Calculated properties

r2SCAN predicts that a (101) surface slab of IrAuSn4 (around 11 Å thick, {111} surface in the parent cubic setting, substitutional In on the outermost Sn sites) has a work function of 4.27 eV.